Simulation summary

DFT (r2SCAN) predicts that Pd3Si2 [R-3m, #166] (+2.4% biaxial strain in the (0001) plane, other dimensions held) has an average nearest-neighbor distance of 2.485 Å, a minimum distance from Pd to its nearest neighbors of 2.453 Å and a maximum first-shell Pd–neighbour separation r_max of 2.958 Å.
DFT (r2SCAN) predicts that Zr2Si2TeSe [P4mm, #99] (+2% biaxial strain in the (110) plane, other dimensions held) has an average nearest-neighbor distance of 2.736 Å, a minimum distance from Zr to its nearest neighbors of 2.773 Å and a maximum first-shell Zr–neighbour separation r_max of 2.970 Å.